Simulation summary

crystal, space group, system, theory, result
SeTe₂, P1, (001) plane strained biaxially by -1%, HSE06+D3, volume 31.9 Å³ per atom
Co₃Fe₂Mn, P4/mmm, (110) plane strained biaxially by -1.2%, DFT-LDA, density of states within about 0.2 eV of the Fermi level 0.354 states/eV per atom; spin polarisation near the Fermi level 17.77 %; largest spin moment on one atom 3.289 μB